Computed values

Cs2PdI2Cl4 (I4/mmm), valence-band holes / r2SCAN + spin-orbit coupling (remark: The undoped crystal's own electrons and holes change the coefficient by 10 μV/K or more up to 10¹⁸ per cm³ at 600 K and up to 10¹⁹ at 900 K, and the second set's often at heavier doping and lower temperature too. Those values, of which some even have their sign reversed, hang on the gap, and on giving electrons and holes the same relaxation time. r2SCAN usually makes a gap too narrow. HSE06 gives these bands a gap of 1.30 eV) / absolute Seebeck coefficient S(T = 600 K) at doping level N = 1e+18 cm⁻³ 428 μV/K / absolute Seebeck coefficient S(T = 600 K) at doping level N = 1e+19 cm⁻³ 473 μV/K / absolute Seebeck coefficient S(T = 600 K) at doping level N = 1e+20 cm⁻³ 285 μV/K / absolute Seebeck coefficient S(T = 600 K) at doping level N = 1e+21 cm⁻³ 127 μV/K
SrCaZnSbP (Cmc21), valence-band holes / r2SCAN + spin-orbit coupling (remark: The undoped crystal's own electrons and holes change the coefficient by 10 μV/K or more up to 10¹⁸ per cm³ at 600 K and up to 10¹⁹ at 900 K, and the second set's often at heavier doping and lower temperature too. Those values hang on the gap, and on giving electrons and holes the same relaxation time. r2SCAN usually makes a gap too narrow. HSE06 gives these bands a gap of 0.61 eV) / absolute Seebeck coefficient S(T = 600 K) at doping level N = 1e+18 cm⁻³ 231 μV/K / absolute Seebeck coefficient S(T = 600 K) at doping level N = 1e+19 cm⁻³ 238 μV/K / absolute Seebeck coefficient S(T = 600 K) at doping level N = 1e+20 cm⁻³ 94 μV/K
SrSeO3 (P21/m), free carriers (electrons) / HSE06 + spin-orbit coupling / absolute Seebeck coefficient S(T = 600 K) at doping level N = 1e+18 cm⁻³ -715 μV/K / absolute Seebeck coefficient S(T = 600 K) at doping level N = 1e+19 cm⁻³ -517 μV/K / absolute Seebeck coefficient S(T = 600 K) at doping level N = 1e+20 cm⁻³ -322 μV/K / absolute Seebeck coefficient S(T = 600 K) at doping level N = 1e+21 cm⁻³ -142 μV/K
K2PdP2 (Cmcm), valence-band holes / HSE06 + spin-orbit coupling / absolute Seebeck coefficient S(T = 600 K) at doping level N = 1e+18 cm⁻³ 739 μV/K / absolute Seebeck coefficient S(T = 600 K) at doping level N = 1e+19 cm⁻³ 540 μV/K / absolute Seebeck coefficient S(T = 600 K) at doping level N = 1e+20 cm⁻³ 342 μV/K / absolute Seebeck coefficient S(T = 600 K) at doping level N = 1e+21 cm⁻³ 146 μV/K
AlCl3 (C2/m), valence-band holes / r2SCAN + spin-orbit coupling / absolute Seebeck coefficient S(T = 600 K) at doping level N = 1e+18 cm⁻³ 761 μV/K / absolute Seebeck coefficient S(T = 600 K) at doping level N = 1e+19 cm⁻³ 563 μV/K / absolute Seebeck coefficient S(T = 600 K) at doping level N = 1e+20 cm⁻³ 368 μV/K / absolute Seebeck coefficient S(T = 600 K) at doping level N = 1e+21 cm⁻³ 193 μV/K
Ti2FeNiSb2 (R3m), valence-band holes / HSE06 + spin-orbit coupling / absolute Seebeck coefficient S(T = 600 K) at doping level N = 1e+18 cm⁻³ 769 μV/K / absolute Seebeck coefficient S(T = 600 K) at doping level N = 1e+19 cm⁻³ 571 μV/K / absolute Seebeck coefficient S(T = 600 K) at doping level N = 1e+20 cm⁻³ 375 μV/K / absolute Seebeck coefficient S(T = 600 K) at doping level N = 1e+21 cm⁻³ 196 μV/K
CuAs3O8 (C2/m), valence-band holes / r2SCAN + spin-orbit coupling (remark: The undoped crystal's own electrons and holes change the coefficient by 10 μV/K or more up to 10²⁰ per cm³ at 300 K, up to 10²¹ at 600 K and up to 10²¹ at 900 K, and the second set's often at heavier doping and lower temperature too. Those values, of which some even have their sign reversed, hang on the gap, and on giving electrons and holes the same relaxation time. r2SCAN usually makes a gap too narrow. HSE06 gives these bands a gap of 0.96 eV; The holes are so heavy that they may hop rather than move in bands, which the calculation assumes) / absolute Seebeck coefficient S(T = 600 K) at doping level N = 1e+18 cm⁻³ -131 μV/K / absolute Seebeck coefficient S(T = 600 K) at doping level N = 1e+19 cm⁻³ -130 μV/K / absolute Seebeck coefficient S(T = 600 K) at doping level N = 1e+20 cm⁻³ -107 μV/K / absolute Seebeck coefficient S(T = 600 K) at doping level N = 1e+21 cm⁻³ 130 μV/K
Bi4Ti3O12 (Aea2), electrons / r2SCAN + spin-orbit coupling / absolute Seebeck coefficient S(T = 600 K) at doping level N = 1e+18 cm⁻³ -606 μV/K / absolute Seebeck coefficient S(T = 600 K) at doping level N = 1e+19 cm⁻³ -409 μV/K / absolute Seebeck coefficient S(T = 600 K) at doping level N = 1e+20 cm⁻³ -220 μV/K / absolute Seebeck coefficient S(T = 600 K) at doping level N = 1e+21 cm⁻³ -87 μV/K
geversite (PtSb2), free carriers (electrons) / r2SCAN + spin-orbit coupling (remark: The undoped crystal's own electrons and holes change the coefficient by 10 μV/K or more up to 10¹⁹ per cm³ at 300 K, up to 10²⁰ at 600 K and up to 10²⁰ at 900 K, and the second set's often at heavier doping and lower temperature too. Those values, of which some even have their sign reversed, hang on the gap, and on giving electrons and holes the same relaxation time. HSE06 gives these bands a gap of 0.11 eV) / absolute Seebeck coefficient S(T = 600 K) at doping level N = 1e+18 cm⁻³ 61 μV/K / absolute Seebeck coefficient S(T = 600 K) at doping level N = 1e+19 cm⁻³ 42 μV/K / absolute Seebeck coefficient S(T = 600 K) at doping level N = 1e+20 cm⁻³ -97 μV/K / absolute Seebeck coefficient S(T = 600 K) at doping level N = 1e+21 cm⁻³ -79 μV/K
YSF (P63/mmc), electrons / r2SCAN + spin-orbit coupling / absolute Seebeck coefficient S(T = 600 K) at doping level N = 1e+18 cm⁻³ -657 μV/K / absolute Seebeck coefficient S(T = 600 K) at doping level N = 1e+19 cm⁻³ -459 μV/K / absolute Seebeck coefficient S(T = 600 K) at doping level N = 1e+20 cm⁻³ -265 μV/K / absolute Seebeck coefficient S(T = 600 K) at doping level N = 1e+21 cm⁻³ -104 μV/K
CoPSe (P21/c), valence-band holes / HSE06 + spin-orbit coupling / absolute Seebeck coefficient S(T = 600 K) at doping level N = 1e+18 cm⁻³ 517 μV/K / absolute Seebeck coefficient S(T = 600 K) at doping level N = 1e+19 cm⁻³ 321 μV/K / absolute Seebeck coefficient S(T = 600 K) at doping level N = 1e+20 cm⁻³ 144 μV/K / absolute Seebeck coefficient S(T = 600 K) at doping level N = 1e+21 cm⁻³ 39 μV/K
C14H12CdN8S2 (P-1), valence-band holes / r2SCAN + spin-orbit coupling (remark: The holes are so heavy that they may hop rather than move in bands, which the calculation assumes) / absolute Seebeck coefficient S(T = 600 K) at doping level N = 1e+18 cm⁻³ 784 μV/K / absolute Seebeck coefficient S(T = 600 K) at doping level N = 1e+19 cm⁻³ 586 μV/K / absolute Seebeck coefficient S(T = 600 K) at doping level N = 1e+20 cm⁻³ 388 μV/K / absolute Seebeck coefficient S(T = 600 K) at doping level N = 1e+21 cm⁻³ 199 μV/K
Sn2O3 (C2/m), valence-band holes / HSE06 + spin-orbit coupling / absolute Seebeck coefficient S(T = 600 K) at doping level N = 1e+18 cm⁻³ 704 μV/K / absolute Seebeck coefficient S(T = 600 K) at doping level N = 1e+19 cm⁻³ 505 μV/K / absolute Seebeck coefficient S(T = 600 K) at doping level N = 1e+20 cm⁻³ 308 μV/K / absolute Seebeck coefficient S(T = 600 K) at doping level N = 1e+21 cm⁻³ 120 μV/K
Sc2(SO4)3 (R-3c), valence-band holes / HSE06 + spin-orbit coupling / absolute Seebeck coefficient S(T = 600 K) at doping level N = 1e+18 cm⁻³ 741 μV/K / absolute Seebeck coefficient S(T = 600 K) at doping level N = 1e+19 cm⁻³ 542 μV/K / absolute Seebeck coefficient S(T = 600 K) at doping level N = 1e+20 cm⁻³ 346 μV/K / absolute Seebeck coefficient S(T = 600 K) at doping level N = 1e+21 cm⁻³ 166 μV/K
AgMg2GaTe4 (I-42m), valence-band holes / r2SCAN + spin-orbit coupling / absolute Seebeck coefficient S(T = 600 K) at doping level N = 1e+18 cm⁻³ 604 μV/K / absolute Seebeck coefficient S(T = 600 K) at doping level N = 1e+19 cm⁻³ 408 μV/K / absolute Seebeck coefficient S(T = 600 K) at doping level N = 1e+20 cm⁻³ 223 μV/K / absolute Seebeck coefficient S(T = 600 K) at doping level N = 1e+21 cm⁻³ 82 μV/K
β-BBO (BaB2O4), free carriers (electrons) / HSE06 + spin-orbit coupling / absolute Seebeck coefficient S(T = 600 K) at doping level N = 1e+18 cm⁻³ -500 μV/K / absolute Seebeck coefficient S(T = 600 K) at doping level N = 1e+19 cm⁻³ -304 μV/K / absolute Seebeck coefficient S(T = 600 K) at doping level N = 1e+20 cm⁻³ -129 μV/K